TiN (Fm-3m) (in uniaxial strain normal to (110), lateral lattice held) was studied in r²SCAN, where its longitudinal elastic constant C_L in the small-strain limit equals 564 GPa.
Within r²SCAN, SiC (P63mc) (4H polytype, in uniaxial strain normal to (0001), lateral lattice held) is found to have a longitudinal elastic constant C_L in the small-strain limit of 578 GPa.
cubic ruthenium aluminide (Pm-3m, no. 221) (strained along the (110) plane normal, no lateral cell relaxation) was studied in r²SCAN, where its longitudinal elastic constant C_L in the small-strain limit equals 386 GPa.
Within r²SCAN, cubic cobalt disilicide (Fm-3m, no. 225) (fluorite-type structure, in uniaxial strain normal to (110), lateral lattice held) is found to have a longitudinal elastic constant C_L in the small-strain limit of 319 GPa.
Within r²SCAN, NiSi (Pnma) (MnP-type structure, axes b < a < c, in uniaxial strain normal to (100), lateral lattice held) is found to have a longitudinal elastic constant C_L in the small-strain limit of 309 GPa.
Within r²SCAN, cubic tantalum (Im-3m, no. 229) (strained along the (100) plane normal, no lateral cell relaxation) is found to have a longitudinal elastic constant C_L in the small-strain limit of 270 GPa.
Within r²SCAN, rhombohedral lithium tantalate (R3c, no. 161) (LiNbO3-type phase, uniaxially strained normal to (10-10), no Poisson relaxation) is found to have a longitudinal elastic constant C_L in the small-strain limit of 248 GPa.
Within r²SCAN, tetragonal tungsten disilicide (I4/mmm, no. 139) (C11b structure, uniaxial strain perpendicular to (100), in-plane lattice parameters fixed) is found to have a longitudinal elastic constant C_L in the small-strain limit of 457 GPa.
Within r²SCAN, hexagonal tantalum nitride (P-6m2, no. 187) (WC-type phase, uniaxially strained normal to (11-20), no Poisson relaxation) is found to have a longitudinal elastic constant C_L in the small-strain limit of 677 GPa.
Within r²SCAN, C (Fd-3m) (in uniaxial strain normal to (100), lateral lattice held) is found to have a longitudinal elastic constant C_L in the small-strain limit of 1116 GPa.
monoclinic gallium oxide (C2/m, no. 12) (β-gallia structure, lattice parameters b < c < a, monoclinic angle 104°, uniaxially strained normal to the (001) plane, laterally clamped) was studied in r²SCAN, where its longitudinal elastic constant C_L in the small-strain limit equals 356 GPa.